According to PET-OMat-S (machine-learned potential), InGa2PBi2 (space group P3m1) has a volume of 31.2 Å^3/atom.

At the PET-OMAD-S (machine-learned potential) level, Li2BiNbO6 (space group R-3) shows a volume of 11.2 Å^3/atom.